Computed values

cubic ordered Nb3Al0.5Ga0.5 in Pm-3 by r2SCAN+SOC → DOS within ~0.2 eV of E_F 1.324 states/eV per atom